Simulation summary

According to r2SCAN, cadmium aluminate (Pnma) has a calculated band gap of 3.44 eV.
At the HSE06 level, CuLa8Li3Nb4O24 (P-1) shows a calculated band gap of 2.32 eV.
At the HSE06 level, Al2C3CaSi (P63mc) shows a calculated band gap of 1.61 eV.
According to HSE06, Ba8GdO24TaTi5Zr (Cm) has a calculated band gap of 3.87 eV.
According to r2SCAN, O18Ru8Sr3 (C2/m) has a calculated band gap of 0.00 eV.
According to r2SCAN, Al4Pt15Zn13 (P4mm) has a calculated band gap of 0.00 eV.
According to r2SCAN, bismuth vanadate (P3212) has a calculated band gap of 2.51 eV.
According to HSE06, RaSnO3 (Pm-3m) has a calculated band gap of 2.01 eV.